Task: estimate the r2SCAN result for Cs<sub>3</sub>NaGe<sub>4</sub> (cesium sodium germanide) [Cmcm].
Answer: average Bader volume per Cs atom 41.3 Å^3, average Bader volume per Na atom 10.8 Å^3 and average Bader volume per Ge atom 38.6 Å^3